Computed values

GLLB-SC gives CuGaSi2O6 in R3 (under 10 GPa) a m_e* of 0.40 m_0. rev-vdW-DF2 predicts that C6H8O4 in P1 (at 4 GPa) (remark: doubtful) has a m_e* of 2.44 m_0. N12-SX predicts that Li3AcBi2 in P-3m1 has a m_e* of 0.22 m_0. HSE gives CoSeCl in C2/m (remark: doubtful) a m_e* of 0.82 m_0. GGA-PBEsol predicts that Pb2ScBiO6 in R-3 has a m_e* of 0.54 m_0. HSE predicts that AgHF2 in P63/mmc (+2.4% biaxial strain in the (0001) plane) has a m_e* of 0.60 m_0. r2SCAN+D3(BJ)-ATM predicts that C7H6IN3O4S2 in P1 (remark: doubtful) has a m_e* of 4.73 m_0. r²SCAN gives Pb6Se5Te in P-3m1 (remark: doubtful) a m_e* of 0.16 m_0. HSE03 gives NaSrHgBi in F-43m (-4.5% biaxial strain in the (001) plane, other dimensions held) a m_e* of 0.22 m_0. DFT-LDA gives Ga4Al2P3As3 in Pm (ε_[100] = +1.2%, uniaxial) (remark: doubtful) a m_e* of 0.18 m_0. r²SCAN gives Cu2HgSiS4 in I-42m (under 8 GPa) a m_e* of 0.21 m_0. DFT-LDA gives KBrI6 in R-3m a m_e* of 0.21 m_0. HSE gives InGa3PAs2Sb in P1 a m_e* of 0.06 m_0. AM05 predicts that Cd3PbS2Te2 in R3m has a m_e* of 0.17 m_0. GGA-PBEsol gives LaTaO4 in I41/amd a m_e* of 0.68 m_0. r²SCAN gives rocksaline MgWN2 (+2% biaxial strain in (0001), no Poisson relaxation) (remark: doubtful: two programs disagree under PBEsol) a m_e* of 0.46 m_0.